{"compound": "clean (110)-oriented RuAl surface", "system": "surface Ru atom (bonded to H, 6 Al and 4 Ru, and to C and Al of the adsorbate; 0.2 Å above the adsorbate-free surface's top heavy atom) beside intact adsorbed AlEt3, 1.00 nm⁻² coverage", "method": "PBEsol ΔSCF on r2SCAN+rVV10 geometries", "remark": "its lab check passed, but had no case like this", "ruthenium 3d5/2 core-electron binding energy shift (ΔCEBE) from the same level in the substrate [eV]": 0.17}